DFT results

Within PBEsol+D3(BJ), the (11-20) facet of Al<sub>2</sub>CS [R3m, #160] (8.7 Å film) is found to have a theoretical E<sub>g</sub> (direct) of 0.804 eV.

Within LDA, the (110) surface of zinc-blende InSb [F-43m] (13.7 Å film) is found to have a theoretical E<sub>g</sub> (direct) of 0.499 eV. As measured, bulk InSb (ZnS type, F-43m) has a band gap of 0.17 eV (298 K).

The (11-20) facet of CuPt-type In<sub>0.5</sub>Ga<sub>0.5</sub>P (6.1 Å film) was studied in PBE0@PBE, where its theoretical E<sub>g</sub> (direct) equals 2.097 eV. In the lab, bulk In0.5Ga0.5P (CuPt-ordered, R3m) shows a band gap of 1.8 eV (298 K, approximate, spontaneously ordered sample).

Within PBE+D3(BJ), the (001) surface of SrCaGe [Pnma] (18.4 Å film) is found to have a theoretical E<sub>g</sub> (direct) of 0.169 eV.